Formula  Case  Functional  Remark  EA [eV]
ordered Hf0.5Zr0.5Si0.5Ge0.5Te4  nanosheet, at the lattice parameters of HfTiSiGeTe8  DFT (PBE)  doubtful  4.0
HfSnS4  sheet  DFT (PBEsol)  -  6.3
GeBi2Te4  nanosheet  DFT-LDA  -  4.3
SnPtS4  sheet, +3% uniaxial strain along a shortest lattice vector, other dimensions held  BLYP  -  4.9